SrIrO₄(001) slab (space group Pbcm), outermost layer a half layer of IrO, subsurface O
functional: r²SCAN
workfunction: 5.9 eV

LaFe₂P₂(001) slab (space group I4/mmm), outermost layer La, subsurface P
functional: r²SCAN
workfunction: 3.1 eV

CaAgAs (space group P-62m), (10-10) surface, ending in Ag over As
functional: r²SCAN
workfunction: 3.7 eV

Bi₂Ge₃Te₆(01-18) slab (space group R3m), outermost layer Te, subsurface Bi, Te, Bi, Te, Ge and Te
functional: r2SCAN+rVV10
workfunction: 4.5 eV

TiRh₄In₃(114) slab (space group I4/mmm), outermost layer TiRh₄In₃, subsurface TiRh₄In₃
functional: r²SCAN
workfunction: 4.6 eV

Ca₂RhPtZn(011) slab (space group Imm2), outermost layer Pt, subsurface Ca
functional: r²SCAN
workfunction: 3.0 eV

Cu₂ZnGaTe₄(101) slab (space group I-42m), outermost layer a half layer of Zn, subsurface Te
functional: r2SCAN+rVV10
workfunction: 5.0 eV

NiRh₄Al₃(101) slab (space group P4/mmm), outermost layer a half layer of Al, subsurface 2 Rh
functional: r²SCAN
workfunction: 4.4 eV

antiperovskite Y₃InC(110) slab, outermost layer a half layer of Y, subsurface YInC
functional: r²SCAN
workfunction: 2.3 eV

BaMg₄Zn(101) slab (space group Pmma), outermost layer Mg, subsurface Ba
functional: r²SCAN
workfunction: 2.9 eV

Mn₃Co₄Ge(101) slab (space group I4/mmm), outermost layer a half layer of Ge, subsurface Co
functional: r²SCAN
workfunction: 4.5 eV

LaCF(100) slab (space group C2/m), outermost layer a half layer of La, subsurface C
functional: r²SCAN
workfunction: 1.9 eV

Ba₂Sr₃InAl₅(10-10) slab (space group P-6m2), outermost layer Sr₂InAl, subsurface SrAl₂
functional: r²SCAN
workfunction: 3.0 eV

Zr₅Sn₃Se(10-10) slab (space group P6₃/mcm), outermost layer Zr, subsurface Zr and Sn
functional: r²SCAN
workfunction: 3.5 eV

Sr₂Ru₇O₁₈(1-11) slab (space group P-1), outermost layer 2 O (out of SrO₆), subsurface a half layer of Ru, a half layer of Ru, SrO₄ (out of SrO₆) and 3 O
functional: r²SCAN
workfunction: 6.0 eV

Cr3Si-type V₃Pt(110) slab, outermost layer V, subsurface V and Pt
functional: r²SCAN
workfunction: 4.0 eV

Sc₂Mg₂PtAuZn₂(001) slab (space group P-4m2), outermost layer a half layer of AuZn, subsurface ScMg
functional: r²SCAN
workfunction: 4.0 eV

Bi₃IrO₇(001) slab (space group Cmcm), outermost layer Bi₂O₃, subsurface 2 O
functional: r²SCAN
workfunction: 4.3 eV

Pd₃Te₂(11-20) slab (space group R32), outermost layer Pd, subsurface 2 Pd
functional: r²SCAN
workfunction: 4.5 eV

CaZn5 (space group P6/mmm), (10-10) surface, ending in half a plane of Zn over CaZn
functional: r²SCAN
workfunction: 3.8 eV

In₆Bi(10-10) slab (space group R-3), outermost layer In, subsurface In and In
functional: r²SCAN
workfunction: 3.9 eV

Sc₂RuAl₃(0001) slab (space group P6₃/mmc), outermost layer a half layer of Al, subsurface Sc
functional: r²SCAN
workfunction: 4.3 eV

Y₄Co₄Ga(010) slab (space group C2/m), outermost layer Y₄Co₄Ga, subsurface Y₄Co₄Ga
functional: r²SCAN
workfunction: 3.5 eV

Sc₄O(110) slab (space group Cmce), outermost layer a half layer of O, subsurface 2 Sc
functional: r²SCAN
workfunction: 3.4 eV